First-principles data

MACE-MPA-0 (machine-learned potential) gives tetragonal CrNi6Al (P4/mmm, #123) an elastic constant C44 of 129.2 GPa, a Poisson's ratio (Hill average) of 0.273, a longitudinal speed of sound in a polycrystal of 6.279 km/s, a transverse speed of sound in a polycrystal of 3.510 km/s and an elastic Debye temperature of 519.9 K. LDA gives cubic MgIrNiGa (F-43m, #216) an elastic constant C44 of 101.2 GPa and a Poisson's ratio (Hill average) of 0.384. PET-OMat-S (machine-learned potential) gives Ru4Rh3 (I4/mmm) an elastic constant C44 of 210.5 GPa, a Poisson's ratio (Hill average) of 0.246, a longitudinal speed of sound in a polycrystal of 6.377 km/s, a transverse speed of sound in a polycrystal of 3.703 km/s and an elastic Debye temperature of 508.8 K. Stillinger-Weber (force field) gives trigonal ordered Hg0.5Zn0.5Se0.875Te0.125 (P3m1, #156) an elastic constant C44 of 17.04 GPa, a Poisson's ratio (Hill average) of 0.337, a longitudinal speed of sound in a polycrystal of 3.522 km/s, a transverse speed of sound in a polycrystal of 1.745 km/s and an elastic Debye temperature of 197.3 K. PET-OMat-S (machine-learned potential) gives rhombohedral ordered Sc0.4In0.4Ga0.2N (R-3m, #166) an elastic constant C44 of 68.41 GPa, a Poisson's ratio (Hill average) of 0.308, a longitudinal speed of sound in a polycrystal of 6.614 km/s, a transverse speed of sound in a polycrystal of 3.480 km/s and an elastic Debye temperature of 509.3 K. PET-OMat-S (machine-learned potential) gives tetragonal CrMnNi6 (P4/mmm, #123) an elastic constant C44 of 132.5 GPa, a Poisson's ratio (Hill average) of 0.276, a longitudinal speed of sound in a polycrystal of 6.019 km/s, a transverse speed of sound in a polycrystal of 3.346 km/s and an elastic Debye temperature of 496.9 K. PET-OMat-S (machine-learned potential) gives rhombohedral Sc3Fe2Mn6Ni (R-3m, #166) an elastic constant C44 of 59.32 GPa and a Poisson's ratio (Hill average) of 0.389. LDA gives tetragonal Ba2Zr2O5 (P4/mmm, #123) an elastic constant C44 of 65.73 GPa, a Poisson's ratio (Hill average) of 0.246, a longitudinal speed of sound in a polycrystal of 6.057 km/s, a transverse speed of sound in a polycrystal of 3.514 km/s and an elastic Debye temperature of 465.3 K.